DFT results

compound & space group & functional & E_form [eV atom⁻¹] \\
\hline
VZrCN & No. 99 & r2SCAN & -1.1 \\